First-principles data

Within r²SCAN+rVV10, the reaction O-H* + SiMe3(NMe2) → O-SiMe2(NMe2)* + CH4 (first ligand exchange) on amorphous SiO₂ with 4.1 OH groups per square nanometer (cell cross-section 1.45 nm² parallel to the surface) (remark: one patch of a glass that a learned potential made) is found to have a Si-O bond length of the newly formed bond in the product of 1.69 Å.